First-principles data

| Compound | Space group | Method | Electron DOS mass m$_{de}$ [m₀] | N$_c$ at 300 K [cm^-3] | Energy offset of the next same-spin conduction band [eV] | Hole effective mass m$_p$* [m₀] | m$_{dh}$* [m₀] | Valence band effective density of states N$_v$ at 300 K [cm^-3] |
|---|---|---|---|---|---|---|---|---|
| PbCrPaO6 | P312 | DFT (r2SCAN) | 1.4 | 4.1e+19 | 0.22 | 5.0 | 6.0 | 3.7e+20 |